Computed values

With r2SCAN, we obtain for Ag4Zn3Zr2 (001) (Fmmm) (slab thickness = 13.4 Å) a γ_surf of 1.3 J/m^2.
With MS1, we obtain for BaI4 (100) (P-1) (slab thickness = 11.5 Å) (remark: doubtful: it includes the strain energy of another functional's geometry) a γ_surf of 0.1 J/m^2.
With LDA, we obtain for the (11-20) surface plane of CuGaTe2 (copper gallium telluride) (P3m1) (slab thickness = 6.4 Å) (remark: doubtful: it includes the strain energy of another functional's geometry) a γ_surf of 0.4 J/m^2.
Calculations on the (111) surface plane of V (vanadium) (Fd-3m) (slab thickness = 9.9 Å) with PBEsol yield a γ_surf of 3.1 J/m^2. In experiments on V (bcc, Im-3m), the mean surface energy is 2.5 J/m².
With r2SCAN, we obtain for the (010) surface of ZrTi5C6 (C2/m) (13.9 Å film) a γ_surf of 3.8 J/m^2.
With HSE06, we obtain for Au7Ga2Zn2 (010) (Imm2) (slab thickness = 6.2 Å) (remark: doubtful: it includes the strain energy of another functional's geometry) a γ_surf of 0.6 J/m^2.
Calculations on CN4Nb4Ta (110) (I4mm) (slab thickness = 8.8 Å) with PBEsol yield a γ_surf of 1.4 J/m^2.
Calculations on the (10-10) surface of Co3Ni3Cu (P63/m) (11.3 Å film) with PBEsol yield a γ_surf of 2.7 J/m^2.
With r2SCAN, we obtain for AsGaRa (11-20) (P3m1) (slab thickness = 10.9 Å) a γ_surf of 0.4 J/m^2.
Calculations on the (100) surface of Ga2Al3As3Sb2 (I-4m2) (4.2 Å film) with HSE06 yield a γ_surf of 0.5 J/m^2.
Calculations on LaO4Y (010) (Cm) (slab thickness = 7.9 Å) with HSE06 yield a γ_surf of 1.0 J/m^2.
With LDA, we obtain for CN (010) (Pnnm) (slab thickness = 13.2 Å) (remark: doubtful: it includes the strain energy of another functional's geometry) a γ_surf of 2.3 J/m^2.
Calculations on HgO3Zn2 (010) (Fdd2) (slab thickness = 5.1 Å) with PBEsol yield a γ_surf of 0.6 J/m^2.
Calculations on AlAs3Ga2 (10-10) (P31m) (slab thickness = 18.0 Å) with r2SCAN+rVV10 yield a γ_surf of 0.9 J/m^2.
Calculations on CuPt2 (100) (Pnma) (slab thickness = 7.6 Å) with PET-OMAD-S (machine-learned potential) yield a γ_surf of 2.1 J/m^2.
With PBEsol, we obtain for AgAuPdY (100) (I-4m2) (slab thickness = 4.2 Å) a γ_surf of 1.3 J/m^2.
Calculations on the (100) surface of LaRhGeO (P4/nmm) (8.2 Å film) with GAM (remark: doubtful: it includes the strain energy of another functional's geometry) yield a γ_surf of 1.0 J/m^2.
Calculations on Mg5PtRh4 (110) (P4/mmm) (slab thickness = 8.7 Å) with r2SCAN yield a γ_surf of 1.7 J/m^2.
Calculations on IrSnTe4 (010) (C2/m) (slab thickness = 8.2 Å) with MS-PBEl (remark: doubtful: it includes the strain energy of another functional's geometry) yield a γ_surf of 0.6 J/m^2.
With PBEsol, we obtain for the (100) surface of Hf2Zr3Rh3 (Immm) (6.8 Å film) a γ_surf of 2.3 J/m^2.
With HISS, we obtain for O6SnTa2 (010) (C2/m) (slab thickness = 5.8 Å) (remark: doubtful: it includes the strain energy of another functional's geometry) a γ_surf of 0.9 J/m^2.
Calculations on AsBaGePd2 (100) (I4/mmm) (slab thickness = 4.4 Å) with HSE06 (remark: doubtful: it includes the strain energy of another functional's geometry) yield a γ_surf of 1.0 J/m^2.
Calculations on Cr2V (001) (I4/mmm) (slab thickness = 8.6 Å) with PET-OMat-S (machine-learned potential) yield a γ_surf of 3.5 J/m^2.
Calculations on PdTe2Zr6 (10-10) (P-62m) (slab thickness = 13.3 Å) with r2SCAN+SOC (remark: doubtful: it includes the strain energy of another functional's geometry) yield a γ_surf of 1.3 J/m^2.
Calculations on InRh2Ta2 (101) (I4/mmm) (slab thickness = 9.3 Å) with r2SCAN+SOC (remark: doubtful: it includes the strain energy of another functional's geometry) yield a γ_surf of 2.4 J/m^2.
Calculations on IrLaSn3 (100) (I4mm) (slab thickness = 4.8 Å) with PBEsol yield a γ_surf of 0.9 J/m^2.
Calculations on CoFePt (110) (I4mm) (slab thickness = 3.8 Å) with HSEsol (remark: doubtful: it includes the strain energy of another functional's geometry) yield a γ_surf of 2.2 J/m^2.
With MACE-MPA-0 (machine-learned potential), we obtain for the (100) surface plane of UAs2 (uranium diarsenide) (P4/nmm) (slab thickness = 9.8 Å) a γ_surf of 1.4 J/m^2.
With PBEsol+SOC, we obtain for CeClTe (100) (P4/nmm) (slab thickness = 4.4 Å) a γ_surf of 0.3 J/m^2.
Calculations on Al2Co3Cu2 (11-20) (R3m) (slab thickness = 5.2 Å) with EAM (force field) yield a γ_surf of 1.6 J/m^2.
With SevenNet-0 (machine-learned potential), we obtain for NOZr4 (110) (I41md) (slab thickness = 10.7 Å) a γ_surf of 1.8 J/m^2.
With HSE06, we obtain for Pd3Sc2Zr (110) (P4/mmm) (slab thickness = 9.1 Å) (remark: doubtful: it includes the strain energy of another functional's geometry) a γ_surf of 1.2 J/m^2.